Computed values

Cr2Hf4CN5 (space group #164), neutral vacancy on the nitrogen sublattice (next to 6 Cr), 48-atom supercell; PBEsol; density of states within about 0.4 eV of the Fermi level 0.338 states/eV per atom; spin polarisation near the Fermi level 5.13 %; largest spin moment on one atom 2.062 μB
strontium palladium silicide SrPd4Si (space group #51), neutral strontium interstitial, 24-atom supercell; HSE06; density of states within about 0.4 eV of the Fermi level 0.316 states/eV per atom
cobalt platinum nickel silicide CoPtNi2Si5 (space group #156), germanium at the silicon position (site 5 of 5), on 1 of 20 sublattice sites; PBEsol; density of states within about 0.4 eV of the Fermi level 0.389 states/eV per atom
intermetallic MnIr3Al2 (space group #164); HSE06; density of states within about 0.4 eV of the Fermi level 0.204 states/eV per atom; spin polarisation near the Fermi level 38.08 %; largest spin moment on one atom 4.133 μB